At the r2SCAN meta-GGA level, K2NaCo(CN)6 in P21/c shows a highest infrared-active longitudinal optical mode frequency of 2184 cm-1.
At the r2SCAN and r2SCAN+rVV10 level, Ba5TeS4 in C2/m shows a highest infrared-active longitudinal optical mode frequency of 242 cm-1.
According to r2SCAN meta-GGA, VAlO₄ in I4̄, no. 82 has a highest infrared-active longitudinal optical mode frequency of 1075 cm-1.
At the r2SCAN meta-GGA level, AuRbO in I4/mmm, no. 139 shows a highest infrared-active longitudinal optical mode frequency of 565 cm-1.
At the r2SCAN and HSE06 level, RuBa₂O₂Se₂ in C2/m, no. 12 shows a highest infrared-active longitudinal optical mode frequency of 632 cm-1.
At the r2SCAN+U and HSE06 level, CaMn(BO3)2 in R-3 shows a highest infrared-active longitudinal optical mode frequency of 1384 cm-1.
At the r2SCAN+U and HSE06 level, PdNi₆O₈ in Fm3̄m, no. 225 shows a highest infrared-active longitudinal optical mode frequency of 643 cm-1.
According to r2SCAN and HSE06, RhSrTeO₆ in P312, no. 149 has a highest infrared-active longitudinal optical mode frequency of 696 cm-1.
At the r2SCAN+U level, Y2Ni2O7 in Fd-3m shows a highest infrared-active longitudinal optical mode frequency of 637 cm-1.
At the r2SCAN+rVV10 and HSE06 level, V₂CuF₁₂ in P1̄, no. 2 shows a highest infrared-active longitudinal optical mode frequency of 830 cm-1.
At the r2SCAN and r2SCAN+rVV10 level, ordered In₀.₅Al₀.₅Sb in P4̄m2, no. 115 shows a highest infrared-active longitudinal optical mode frequency of 322 cm-1.
According to r2SCAN meta-GGA, SnAg₂SrS₄ in I222, no. 23 has a highest infrared-active longitudinal optical mode frequency of 371 cm-1.
At the r2SCAN and r2SCAN+rVV10 level, CdGa4Sb4Se in R3m shows a highest infrared-active longitudinal optical mode frequency of 254 cm-1.
According to r2SCAN and r2SCAN+rVV10, TlSbP₂Se₆ in P2₁, no. 4 has a highest infrared-active longitudinal optical mode frequency of 514 cm-1.
At the r2SCAN meta-GGA level, Sr5V3O12F in P63/m shows a highest infrared-active longitudinal optical mode frequency of 916 cm-1.
At the r2SCAN meta-GGA level, Na3PS4 in I-43m shows a highest infrared-active longitudinal optical mode frequency of 557 cm-1.